Simulation summary

Crystal, Space group, System, Theory, Result
monoclinic hafnium zirconium nitride (Hf2Zr3N4), "C2/m, No. 12", -, "phonons alone in r²SCAN, at 300 K", mean free path of conduction electrons at 300 K with the r2SCAN meta-GGA 3.6 nm
Sc6Al2N, Fm-3m, (311) surface, DFT-r2SCAN, specific surface energy 1.55 J/m2
tetragonal ZrAsSe, "P4/nmm, No. 129", spin-orbit: if heavy, anisotropic Eliashberg theory in r²SCAN, "superconducting transition temperature from anisotropic Eliashberg theory in r2SCAN, including any correction for spin-orbit coupling 1.8 K"
monoclinic praseodymium erbium selenide (Pr2Er3Se6), "C2/m, No. 12", -, isotropic Eliashberg theory in r²SCAN, superconducting T_c within the isotropic approximation to Eliashberg theory 0.3 K